{"compound": "K2PtAs2", "space_group": "Cmcm", "method": "PBE", "computed least direct gap [eV]": 0.16}
{"compound": "GaSrLiH₆", "space_group": "#216", "method": "r2SCAN", "computed least direct gap [eV]": 2.24}
{"compound": "Mg4(CN2)N2", "space_group": "R-3m", "method": "HSE06", "computed least direct gap [eV]": 4.10}
{"compound": "K2HgSnTe4", "space_group": "I-42m", "method": "HSE06", "computed least direct gap [eV]": 1.36}
{"compound": "CaAuF7", "space_group": "P-1", "method": "PBE", "computed least direct gap [eV]": 1.77}
{"compound": "Ga₂BaSe₄", "space_group": "#97", "method": "HSE06", "computed least direct gap [eV]": 3.13}
{"compound": "Rb3AuO", "space_group": "R-3c", "method": "HSE06", "computed least direct gap [eV]": 1.15}
{"compound": "Th₂KAsSe₃", "space_group": "#9", "method": "HSE06", "computed least direct gap [eV]": 1.81}
{"compound": "Lu5Ta3O6N6", "space_group": "P1", "method": "HSE06", "computed least direct gap [eV]": 3.84, "density [g/cm³]": 10.01}
{"compound": "CsPbI3", "space_group": "P4/mbm", "method": "HSE06", "computed least direct gap [eV]": 1.95}
{"compound": "TmLiO₂", "space_group": "#141", "method": "HSE06", "remark": "4f levels left out", "computed least direct gap [eV]": 6.20}
{"compound": "ThBa₂P₂S", "space_group": "#164", "method": "HSE06", "computed least direct gap [eV]": 1.47}
{"compound": "AlRbS₂", "space_group": "#15", "method": "r²SCAN+rVV10", "computed least direct gap [eV]": 3.96}
{"compound": "ICl₅O", "space_group": "#8", "method": "r²SCAN+D4", "computed least direct gap [eV]": 2.06}
{"compound": "Ca₂NCl", "space_group": "#166", "method": "HSE06", "computed least direct gap [eV]": 3.50}
{"compound": "Cs₂TeO₃", "space_group": "#157", "method": "r²SCANh", "computed least direct gap [eV]": 4.88, "density [g/cm³]": 4.96, "energy above competing phases [meV/atom]": 67}